Compound, Symmetry, Case, Theory, Remark, Result
4H-SiC, P63mc, "Te on Si's site next to a vacancy of Si, in the lowest form on its migration path", DFT-HSE06, a rival form or path lies close; the supercell may bias an open shell's anisotropy; not checked against measurements, "lowest principal value of the elastic dipole (positive if it expands the crystal) (charge +1, Fermi level at the valence band top) -18.4 eV; middle principal value of the elastic dipole (positive if it expands the crystal) (charge +1, Fermi level at the valence band top) 1.7 eV; highest principal value of the elastic dipole (positive if it expands the crystal) (charge +1, Fermi level at the valence band top) 11.8 eV"
diamond cubic Si, "Fd-3m, cubic", "Siᵢ, most favourable atomic arrangement for each defect charge", DFT-r2SCAN, -, lowest principal value of the elastic dipole (positive if it expands the crystal) (charge 0) 2.4 eV; middle principal value of the elastic dipole (positive if it expands the crystal) (charge 0) 5.7 eV; highest principal value of the elastic dipole (positive if it expands the crystal) (charge 0) 14.0 eV
monoclinic HfO₂, -, "Hᵢ-Fᵢ associate, most favourable atomic arrangement for each defect charge", DFT-r2SCAN, not checked against measurements, lowest principal value of the elastic dipole (positive if it expands the crystal) (charge 0) 0.8 eV; middle principal value of the elastic dipole (positive if it expands the crystal) (charge 0) 7.7 eV; highest principal value of the elastic dipole (positive if it expands the crystal) (charge 0) 10.2 eV
corundum (Al₂O₃), -, "Pd_Al, most favourable atomic arrangement for each defect charge", DFT-HSE06, not checked against measurements, "lowest principal value of the elastic dipole (positive if it expands the crystal) (charge +1, Fermi level at the valence band top) 5.7 eV; middle principal value of the elastic dipole (positive if it expands the crystal) (charge +1, Fermi level at the valence band top) 5.7 eV; highest principal value of the elastic dipole (positive if it expands the crystal) (charge +1, Fermi level at the valence band top) 13.0 eV"
2H-AlN, -, "P_Al, most favourable atomic arrangement for each defect charge", DFT-r2SCAN, not checked against measurements, "lowest principal value of the elastic dipole (positive if it expands the crystal) (charge +2, Fermi level at the valence band top) -12.4 eV; middle principal value of the elastic dipole (positive if it expands the crystal) (charge +2, Fermi level at the valence band top) -12.4 eV; highest principal value of the elastic dipole (positive if it expands the crystal) (charge +2, Fermi level at the valence band top) 6.9 eV"